Calculated properties

Ra2SrCaBr8 (space group C2/m)
functional: r2SCAN+D4
volume: 36.1 Å³/atom

HfNi2Si2 (space group I4/mmm), at p = 5 GPa
functional: r2SCAN-L
volume: 13.1 Å³/atom

TaS (space group I41md)
functional: optB86b-vdW
volume: 15.4 Å³/atom

Nb3W2Mo (space group P2/m), +1.5% uniaxial strain along [001]
functional: r2SCAN
volume: 16.8 Å³/atom

Ta3Nb4 (space group I4/mmm), (001) in-plane biaxial strain of -1.6%
functional: PBEsol
volume: 17.4 Å³/atom

HfW2MoSi4 (space group Pm)
functional: r2SCAN
volume: 14.8 Å³/atom

LuMg5Pd3Zn3 (space group Imm2)
functional: WC
volume: 16.9 Å³/atom

In3P2As (space group P-4m2)
functional: PET-OMat-S (machine-learned potential)
volume: 27.5 Å³/atom

Sr2Ag3In (space group Cm), at p = 1 GPa
functional: vdW-DF2
volume: 28.9 Å³/atom

Sr2AsI (space group R-3m), under uniaxial strain of -1.5% in the [1-100] direction
functional: HSE06
volume: 36.0 Å³/atom

RbKZnO2 (space group I4mm)
functional: rMS-RPBEl
volume: 24.1 Å³/atom

CsYTlInI6 (space group R3)
functional: PET-OMat-S (machine-learned potential)
volume: 51.7 Å³/atom

pyrite-type CdO2
functional: r2SCAN+rVV10
volume: 12.3 Å³/atom

Sc4Au3In (space group R-3m), at 3 GPa
functional: LDA
volume: 18.5 Å³/atom

MgY2SnO6 (space group R-3)
functional: r2SCAN
volume: 12.4 Å³/atom

Sc4TiO8 (space group C2/m)
functional: rigid-ion Morse (force field)
remark: doubtful: it relaxed to a cell whose proportions differ from the given one's by over 8%
volume: 13.3 Å³/atom